Within GGA-PBE, ZrAu2Zn (Fm-3m) is found to have a magnetic moment of 0.00 μB/atom.
Within r²SCAN with spin-orbit coupling, TlCa2BiS4 (Cmmm) is found to have an inversion energy by r2SCAN (negative if inverted) of -0.03 eV.
Within r²SCAN+rVV10, NaTlBa2Te4 (I-42m) is found to have a static dielectric constant of 15.8.
B1 TiC was studied in r²SCAN, where its mean linear thermal expansion at 300 K in the full quasi-harmonic approximation by r2SCAN equals 6.0 10⁻⁶/K and its share of the other modes' expansion at 300 K that stiffening modes cancel, by r2SCAN equals 0.0 %. Measurements on it find a linear thermal expansion coefficient of 7.4 10⁻⁶/K (fcc).